Computed values

Ag2HgSiSe3S (Cm) by r2SCAN → binding energy of a hydrogen-like donor 11.2 meV, orbital radius of a hydrogen-like donor 45.6 Å, static permittivity that screens a point charge 14.1
Zn$_2$SiTe$_4$ (I$\bar{4}$2m, no. 121) by r²SCAN+rVV10 → binding energy of a hydrogen-like donor 73.9 meV, orbital radius of a hydrogen-like donor 9.4 Å, static permittivity that screens a point charge 10.4
Mg$_2$Ge$_2$As$_3$P (C2, no. 5) by r2SCAN → binding energy of a hydrogen-like donor 13.6 meV, orbital radius of a hydrogen-like donor 45.0 Å, static permittivity that screens a point charge 11.7
RaGe$_7$N$_{10}$ (Pc, no. 7) by r2SCAN → binding energy of a hydrogen-like donor 23.5 meV, orbital radius of a hydrogen-like donor 21.8 Å, static permittivity that screens a point charge 14.3